DFT results

Formula; System; Method; Remark; Energy of the transition state less that on the clean surface, both relative to the gas [eV]
reaction N2H4* → 2 NH2* on Mo(110) precovered with 1.1 PhEt per nm²; 1.75 nm² cell, PhEt: ethylbenzene; optB88-vdW//rev-vdW-DF2; "the same calculation in rev-vdW-DF2 missed its lab check on clean surfaces' barriers; the clean surface's cell may differ in width"; 0.20
the reaction H2* → 2 H* on Ru(0001) precovered with 1.3 chd per nm²; 1.59 nm² cell, chd: 1,3-cyclohexadiene; rev-vdW-DF2; "this method missed its lab check on clean surfaces' barriers; the search may have missed a lower arrangement of the layer; the clean surface's cell may differ in width"; 0.09